Computed values

According to HSE, orthorhombic GeBrCl [Pnma] has a theoretical energy band gap of 2.37 eV.

At the GGA-PBE level, rhombohedral Ta2CS2 [R3m] shows a volume of 18.3 A^3/atom.

According to r²SCAN, Cu3Au-type Pt3Zn has a formation energy per atom of -0.36 eV per atom.

According to r2SCAN, intrinsic part, bands filled at 300 K, hexagonal SrAuSb [P63/mmc] has a spin-Hall conductivity (SHC) at the r²SCAN level of 207 ħ/e S/cm and a collinear spin Hall conductivity from r2SCAN with spins parallel to the spin current of 286 ħ/e S/cm.

At the r2SCAN, of the electrons alone, at long wavelengths level, cubic Pb2Si3O8 [I-43m] shows a refraction index of 1.805 and a birefringence magnitude of 0.000.

At the HSE level, Na2AgAs [Cmcm] shows a theoretical energy band gap of 1.25 eV.

At the r2SCAN+rVV10 level, orthorhombic SrICl [Pnma] shows a total magnetic moment per atom of 0.00 μ_B/atom.

According to r²SCAN, tetragonal CaAl2S4 [I-4] (remark: without LO-TO splitting) has a maximum zone-center phonon frequency (no LO-TO splitting) of 470 cm^-1.

At the r2SCAN+rVV10 level, triclinic Sr2(S2O7)(SO4) [P1] shows a total magnetic moment per atom of 0.00 μ_B/atom.

At the GGA-PBEsol level, cubic CaPd3 [Pm-3m] shows an Allen–Dynes logarithmic average frequency of 10.6 meV and a λ⟨ω²⟩ of 38 meV².

At the HSE level, hexagonal ordered NaZnAs0.5P0.5 [P-6m2] shows a volume of 21.2 A^3/atom.

At the vdW-DF-cx level, orthorhombic SiS2 [Ibam] shows a volumetric mass density of 2.10 g/cm3 and an energy above the convex hull of competing phases of 10 meV/atom. Experiment gives it a density of 2020 kg/m³ (298 K).

At the r2SCAN+rVV10 level, tetragonal ordered Rb0.5K0.5ClF [I4mm] shows a shear modulus of 10 GPa and a Young's modulus of elasticity of 26 GPa.

According to r²SCAN, Sr4PbO5 [I4/m] has a hole effective mass in the heaviest direction of 13.753 m_e and a splitting between the top two valence bands at the VBM of 1.64 eV.

According to at 0 K, r2SCAN+rVV10, K2TeS2 [Imm2] has a max. clamped EO coefficient rij of 45.35 pm/V, a maximum n³r (clamped) of 809.7 pm/V and a clamped (n³r/ε)_max with ε along the field of 43.98 pm/V.

According to r²SCAN, tetragonal ScCoGeH [P4/nmm] has a formation energy per atom of -0.58 eV per atom.

At the r2SCAN+rVV10 level, monoclinic AsSI [P21/c] shows a hole effective mass in the heaviest direction of 5.13 m_e, a splitting between the top two valence bands at the VBM of 0.46 eV, a smallest vertical gap to the next band up among states near the conduction band edge of 0.09 eV, a minimum energy spacing between the highest and second-highest valence bands near the band edge of 0.00 eV and a heavier-carrier mean m* of 1.80 m_e.

At the r²SCAN level, rhombohedral Bi6TeO12 [R-3] shows a total magnetic moment per atom of 0.00 μ_B/atom.

According to r²SCAN, monoclinic ordered Zr0.5Ti0.5O2 [P2/c] has a volume of 10.6 A^3/atom.

According to r²SCAN, VCrH3 [P4/nmm] has a formation energy per atom of -0.15 eV per atom.

According to r2SCAN+rVV10, KTiPSe5 [C2/m] has a volumetric mass density of 3.87 g/cm3, an energy above the convex hull of competing phases of -8 meV/atom and an energy of cohesion of 3.75 eV per atom.

According to r2SCAN+rVV10, orthorhombic Li2MgSnSe4 [Pmn21] has a formation energy per atom of -1.09 eV per atom.

At the r²SCAN level, hexagonal CaGaSi [P-6m2] shows an integrated solar absorptance A_sol of an optically flat surface of 54 %, a localised surface plasmon Q factor (−ε1/ε2) for 555 nm light of 0.00, a reflectivity R(λ = 555 nm) of 35 %, a light transmittance τv of a layer of thickness 10 nm under daylight illumination of 43 %, a reflectance difference between polarizations at 555 nm of 20 points and an intermediate principal plasma energy normalized to the largest of 1.

According to GGA-PBEsol, rhombohedral Ni3CdSnS2 [R-3m] has a smallest principal value of the phonon-limited resistivity tensor at 300 K of 29.69 micro-ohm cm, a maximum-to-minimum directional resistivity ratio of 2.54, a resistivity due to phonon scattering at 77 K, calculated with Ziman's formula of 5.84 micro-ohm cm, a temperature coefficient of the phonon-limited resistivity at 300 K of 0.373 % per K, an electron mean free time in the Drude model at 300 K of 24.1 fs and an unscreened plasma energy ħω_p calculated with the PBEsol functional of 2.34 eV.